Q: What does r2SCAN+rVV10 give for monolayer NbOI2 in the NbOI2-type structure (ε_biaxial = -4%, optimised from a polar initial guess) (remark: not checked against measurements; it has no polar well)?
A: The lattice constant along the metal-oxygen chain axis is 3.738 Å, the lattice constant along the halogen-bridged axis is 7.211 Å, the thickness between the outermost atomic planes is 4.66 Å, the metal dimerization (long minus short metal-metal distance across the halogen bridges) is 1.187 Å, the 2D stress along the metal-oxygen chain axis (positive if tensile) is -9.24 N/m and the 2D stress along the halogen-bridged axis (positive if tensile) is -3.47 N/m.

Task: estimate the CCSD(T)//ωB97X-D3(BJ) result for gaseous Si(NHtBu) (name: (tert-butylamido)silicon) (remark: not checked against measurements; a ground state's spin is unsure; the ion is at best metastable).
Answer: adiabatic electron affinity (EA_a) 0.08 eV and first VDE of the corresponding monoanion 0.31 eV

Q: What does DFT-r2SCAN give for interstitial H next to interstitial H in wurtzite AlN (P63mc) (charge 0, C3v symmetry)?
A: The length of the defect's H-H bond is 0.737 Å and the total spin magnetic moment is 0 μB.

Q: What does r2SCAN+rVV10//rev-vdW-DF2 give for CH3C(CH2)OH(ads) on Mo(110) (remark: the same calculation in rev-vdW-DF2 missed its lab check)?
A: The surface binding energy of the adsorbate, E_b (negative if bound) is -2.12 eV and the formation energy E_f with respect to gaseous CH4, H2O and H2 is 1.61 eV.